Calculated properties

When the point defect Nb_Ir in Ir is calculated with RPBE (remark: the same calculation in PBEsol missed its lab check), the isotropic elastic dipole (positive for lattice expansion) is 5.7 eV.
When the point defect Be_Si in zinc blende SiC (most stable geometry for each charge state) is calculated with r2SCAN (remark: not checked against measurements), the elastic dipole P at charge -2, Fermi level at the valence band maximum, with P_ij = P δ_ij (positive for expansion of the host) is -0.6 eV.
We ran r2SCAN on the point defect Co_Si in Si (most stable geometry for each charge state) and found that its elastic dipole P at charge -2, Fermi level at the valence band maximum, with P_ij = P δ_ij (positive for expansion of the host) is -2.7 eV.
When the point defect In_Al in Al is calculated with PBEsol (remark: this method missed its lab check), the isotropic elastic dipole (positive for lattice expansion) is 4.8 eV.
When the point defect Cl_P in InP (most stable geometry for each charge state) is calculated with r2SCAN, the elastic dipole P at charge +2, Fermi level at the valence band maximum, with P_ij = P δ_ij (positive for expansion of the host) is 6.6 eV.
We ran PBEsol on the point defect Si_Cu in Cu (remark: this method missed its lab check) and found that its isotropic elastic dipole (positive for lattice expansion) is 0.9 eV.
We ran RPBE on the point defect Ni_Ta in body-centered cubic Ta (remark: the same calculation in PBEsol missed its lab check) and found that its isotropic elastic dipole (positive for lattice expansion) is -8.1 eV.
When interstitial Ta in diamond-cubic Ge (space group Fd-3m) (in the lowest form on its migration path) is calculated with r2SCAN (remark: this method missed its lab check), the elastic dipole P at charge +2, Fermi level at the valence band maximum, with P_ij = P δ_ij (positive for expansion of the host) is 8.4 eV.
We ran RPBE on the point defect Sb_Ti in TiN (remark: not checked against measurements) and found that its isotropic elastic dipole (positive for lattice expansion) is 15.7 eV.
When the point defect Mo_Rh in Rh is calculated with RPBE (remark: the same calculation in PBEsol missed its lab check), the isotropic elastic dipole (positive for lattice expansion) is 2.0 eV.
When the point defect Sb_Ti in rock salt TiC is calculated with RPBE (remark: not checked against measurements), the isotropic elastic dipole (positive for lattice expansion) is 9.4 eV.
When the point defect B_i in cubic BN (most stable geometry for each charge state) is calculated with r2SCAN (remark: not checked against measurements), the elastic dipole P at charge +3, Fermi level at the valence band maximum, with P_ij = P δ_ij (positive for expansion of the host) is 20.2 eV.